DFT-r2SCAN run on InAlP2 in P-4m2, tetragonal, boron-on-aluminum substitution finished: nearest-neighbor B-P distance (charge state 0) = 2.08 Å, displacement of B from the lattice site in charge state 0 = 0.00 Å